DFT results

Calculations on the (11-20) surface of Ta2WN3 (P-6m2) (7.3 Å film) with r²SCAN+SOC (remark: doubtful: it includes the strain energy of another functional's geometry) yield a surface energy of 2.68 J/m².